First-principles data

## Cd3S2Te (P3m1), (11-20) surface, film thickness 4.3 Å
DFT (r2SCAN) results
surface energy: 0.27 J/m2

## rubidium carbide RbC (Pnma), (010) surface, film thickness 11.7 Å
AM05 results
remark: doubtful: it includes the strain energy of another functional's geometry
surface energy: 0.28 J/m2

## ZnPbF6 (R-3), (11-20) surface, 13.1 Å film
DFT (r2SCAN) results
surface energy: 0.64 J/m2

## vanadium tungsten silicide VW4Si3 (I4/mcm), (101) surface, film thickness 6.4 Å
DFT (PBEsol) results
surface energy: 2.70 J/m2

## lanthanum cobalt silicide LaCoSi3 (I4mm), (100) surface, film thickness 6.2 Å
DFT (r2SCAN) results
surface energy: 1.27 J/m2

## Cu2HgSiS3Se (Cm), (010) surface, 11.6 Å film
DFT (r2SCAN) results
surface energy: 0.50 J/m2

## Au8In intermetallic (C2/m), (100) surface, film thickness 17.2 Å
DFT (PBEsol) results
surface energy: 1.09 J/m2

## Ni3Fe (P63/mmc), (0001) surface, 4.0 Å film
optB86b-vdW+SOC results
remark: doubtful: it includes the strain energy of another functional's geometry
surface energy: 2.34 J/m2

## Au4Ag3Sn2 (C2/m), (100) surface, 8.7 Å film
DFT (r2SCAN) results
surface energy: 0.63 J/m2

## AsAuN2Ti4 (P-6m2), (11-20) surface, film thickness 4.6 Å
hybrid DFT (HSE06) results
remark: doubtful: it includes the strain energy of another functional's geometry
surface energy: 1.82 J/m2

## Ta4GeSi (P4/mcc), (101) surface, 5.9 Å film
DFT (PBEsol) results
surface energy: 2.64 J/m2

## Ni2AgSn intermetallic (Ama2), (010) surface, film thickness 9.6 Å
hybrid DFT (HSE06) results
remark: doubtful: it includes the strain energy of another functional's geometry
surface energy: 1.08 J/m2